| formula | symmetry | case | functional | remark | result |
|---|---|---|---|---|---|
| clean In$_{0.5}$Ga$_{0.5}$As(110) | - | etch step *AsH2 + *AsH → *As + AsH3(g) (AsH3 forming from AsH2 and a neighbouring AsH; once the site has reacted with 3 HBr), 1.46 nm² cell | r2SCAN+rVV10 | not checked against measurements; a better way to the gas may need less; the alloy is an ordered stand-in; the product's form varies between like surfaces | desorption energy of the gaseous product 0.86 eV |
| tetragonal STO | - | copper substitutional on titanium, net spin 2 μB at charge -1 and 1 μB at charge -2 | r2SCAN | depends on the cell's size; may include a distortion of the host itself; such barriers missed their lab check, and real ones can be far lower | Marcus capture barrier (electron capture at charge -1) 0.02 eV; classical capture barrier from the configuration-coordinate curves (hole capture at charge -2) 0.05 eV; Marcus capture barrier (hole capture at charge -2) 0.04 eV |
| gallium zinc oxide (amorphous, 5 Ga per 1 Zn) | - | O atom (bonded to 3 Ga; 3.11 Å from the defect) at an O vacancy holding two H (charge +2; as one H on metal and a hydroxyl; the missing O was bonded to 3 Ga; nearest metals Ga at 1.8 Å, Ga at 2.0 Å, Ga at 2.2 Å, Ga at 3.1 Å and Zn at 3.6 Å) | r2SCAN | not checked against measurements; a learned potential made the glass; without the cell's charged background, about 0.2 eV higher per unit of positive charge; with the core hole its sign may differ | initial-state O 1s binding-energy shift (relative to its element's mean in the defect-free film) -0.11 eV; initial-state O 1s binding-energy shift (relative to the same atom without the defect) 0.21 eV |
| aqueous cleavage of the Si-H bond in SiH(NH$_2$)$_2$-H (cluster model of H-rich nitride or polysilazane) by OH⁻ | - | 3 further explicit waters, etchant at 1 mol/L, associative path | ωB97M-V/SMD//B3LYP-D4 | this method missed its lab check | Gibbs energy of the product complex relative to the separated reactants (25 °C) -72.7 kJ/mol |
| a 2-atom Pt cluster on monolayer MoTe2 | - | unreacted with the surface | HSE06+D3(BJ)//r2SCAN+rVV10 | the same calculation in r2SCAN+rVV10 missed its lab check | energy of the heaped or upright form less the flat-lying form 1.46 eV |
| zinc-blende-type AlN alloyed with Sr and Zr at cation fractions of 8.33% and 8.33%, respectively | - | stress-free, one quasi-random Al40Sr4Zr4N48 cell | HSE06 on r2SCAN+rVV10 geometries | not checked against measurements | highest filled level relative to the wurtzite phase's (aligned at the anions) -0.09 eV; lowest empty level relative to the wurtzite phase's (aligned at the anions) -0.37 eV |
| wurtzite aluminum nitride | P6$_3$mc | aluminum monovacancy paired with a carbon substitutional on nitrogen, net spin 0 μB at charge 0 and 1 μB at charge -1, in a metastable form at charge 0 | HSE06 + one-dimensional multiphonon theory | one charge is never the lowest (negative U); the same atoms are lower as another defect; a lower electronic state was found; other routes probably dominate; such values missed their lab check badly, and real capture can be far faster | direct multiphonon capture cross-section at 300 K (hole capture at charge -1) 4.3e-15 cm²; direct multiphonon capture cross-section at 150 K (hole capture at charge -1) 8.3e-15 cm²; direct multiphonon capture cross-section at 450 K (hole capture at charge -1) 2.9e-15 cm²; direct multiphonon capture coefficient at 300 K (hole capture at charge -1) 3.9e-08 cm³/s; activation energy of the capture cross-section near 300 K (hole capture at charge -1) -0.02 eV |
| bixbyite indium(III) oxide | - | gallium substitutional on indium, in its lowest form at each charge | HSEsol | not checked against measurements | lowest principal value of the elastic dipole (positive if it expands the crystal) (charge 0) -10.0 eV; middle principal value of the elastic dipole (positive if it expands the crystal) (charge 0) -10.0 eV; highest principal value of the elastic dipole (positive if it expands the crystal) (charge 0) -7.9 eV |
| the reaction Ni(tmeda)Cl2* + AlCl3* → Ni(tmeda)Cl* + AlCl4* on Al-terminated NiAl(100) | - | tmeda: tetramethylethylenediamine | rev-vdW-DF2 | this method puts whole depositions too far uphill | reaction energy (each species adsorbed separately) 0.08 eV |
| RuAl (ruthenium aluminide) | Pm-3m | randomly distributed Re_Al substitutional defects, 11.8 per 100 lattice sites, or 24% of the Al sites, atoms at rest, averaged over directions | PBEsol + Kubo-Greenwood | - | residual resistivity 178 μΩ cm; residual resistivity per defect concentration 15 μΩ cm per % of sites |
| corundum (aluminum oxide) | - | fluorine substitutional on oxygen paired with a carbon substitutional on oxygen, charge 0, spin 1/2, about C1 symmetry, nucleus: Al with 4 O at 1.82 to 2.08 Å and 1 C at 1.97 Å, 1.97 Å from the atom with the most spin | r2SCAN on HSE06 geometries | - | quadrupole coupling eQVzz/h of ²⁷Al -11.4 MHz; net spin on the atom (in its Voronoi cell) 0.039 electrons |
| bare bixbyite-type Y$_2$O$_3$(111) | - | ligand transfer O* + COF2 → O-COF* + F*, which hands F to a top Y atom (originally bonded to 5 O), 1.94 nm² cell | RPBE//r2SCAN+rVV10 | not checked against measurements; a higher saddle may lie on the way; the saddle covers only a later part of the step; the saddle covers only part of the step | reverse barrier 1.28 eV |
| gaseous BMe2(iPr) | - | name: isopropyldimethylborane | G0W0@ωB97X-D3(BJ)//ωB97X-D3(BJ) | - | binding energy of occupied level 7 (counted from the highest, with levels of like energy grouped) 14.5 eV; binding energy of occupied level 8 (counted from the highest, with levels of like energy grouped) 14.8 eV; binding energy of occupied level 9 (counted from the highest, with levels of like energy grouped) 15.3 eV; binding energy of occupied level 10 (counted from the highest, with levels of like energy grouped) 16.0 eV; binding energy of occupied level 11 (counted from the highest, with levels of like energy grouped) 19.3 eV |
| β-Si$_3$N$_4$(0001) with respective NH$_2$ and NH surface densities of 6.0 and 6.0 nm⁻² | - | reaction N-SiH(NMe2)2* + N → N-SiH(NMe2)(NMeCH2)* + NH (hydrogen abstraction by a radical; following N-H* + SiH(NMe2)3 → N-SiH(NMe2)2* + HNMe2; the grafted Si is bonded to one NH of the surface), 1.50 nm² cell | transition-state theory on r2SCAN+rVV10 | not checked against measurements; the products lie above the transition state | log10 of the rate of crossing the barrier in s⁻¹ (from the gas at 1 Torr, per free site, 100 °C) 2.6; log10 of the rate of crossing the barrier in s⁻¹ (from the gas at 1 Torr, per free site, 200 °C) 3.1; log10 of the rate of crossing the barrier in s⁻¹ (from the gas at 1 Torr, per free site, 300 °C) 3.4; log10 of the rate of crossing the barrier in s⁻¹ (from the gas at 1 Torr, per free site, 400 °C) 3.6; log10 of the rate constant of crossing the barrier in s⁻¹ (from the adsorbed state, 100 °C) 8.6; log10 of the rate constant of crossing the barrier in s⁻¹ (from the adsorbed state, 200 °C) 9.5 |
| AlClF$_2$* dissociation to AlClF* + F* on the (110) face of Al-terminated D0₂₃ (ZrAl3-type) ZrAl$_3$ | - | - | harmonic transition-state theory on optB88-vdW//rev-vdW-DF2 | the same calculation in rev-vdW-DF2 missed its lab check on barriers | log10 of the forward rate constant in s⁻¹ (200 °C) 7.7; log10 of the forward rate constant in s⁻¹ (300 °C) 8.7; log10 of the forward rate constant in s⁻¹ (400 °C) 9.4; log10 of the backward rate constant in s⁻¹ (300 °C, per site at unit coverages) 10.8; log10 of the reaction probability per collision from the gas (300 °C) 0.0 |
| the aqueous cleavage of the Si-O bond of Si(OH)3-OSi(OSiH3)3 (a cluster model of SiO2) by HF with H3O⁺ | - | 3 further explicit waters, etchant at 1 mol/L, its parts already together, associative path | PBE0-D3(BJ)/SMD//B3LYP-D4 | this method missed its lab check; in ωB97M-V/SMD it lies below a neighboring minimum, so is no barrier from that side | Gibbs energy of the second transition state relative to the separated reactants (H transfer, 25 °C) 36.0 kJ/mol |